Simulation summary

- monoclinic Hf1 S4 Sn1 [C2/m, no. 12], As_S (next to 2 Hf and 1 Sn), 1/24 substitution: HSE06+D3(BJ) substitutional energy 3.02 eV
- Cu2GeSSe2 [Cm], N substituting for S, 1 in 6: r2SCAN meta-GGA substitutional energy 1.41 eV
- orthorhombic Ca1 Cu1 Mg1 [Pbcm, no. 57]: HSEsol density of states within about 0.4 eV of the Fermi energy 0.440 states/eV per atom
- monoclinic Al2 K1 Nb1 O6 (001) surface [C2/c, no. 15], film 5.7 angstroms in thickness: GGA-PBEsol E_vac − E_CBM 2.12 eV